{"compound": "orthorhombic Sr2Mn3P4", "space_group": "Ibam, #72", "method": "GGA-PBE", "maximum site-projected spin moment [μB]": 1.780}
{"compound": "KCaI3", "space_group": "P4/mbm", "method": "HSE06@PBE", "computed minimum vertical band gap [eV]": 4.533}
{"compound": "hexagonal ordered Si0.5Sn0.5", "space_group": "P6_3mc, #186", "method": "LDA (VWN)", "remark": "doubtful: the gap is so narrow that the bands may be crossed or inverted", "computed minimum vertical band gap [eV]": 0.071}
{"compound": "monoclinic ordered CdS0.5Te0.5", "space_group": "Cm, #8", "system": "+2% (010) biaxial strain", "method": "Stillinger-Weber (force field)", "cell volume per atom [Å^3/atom]": 30}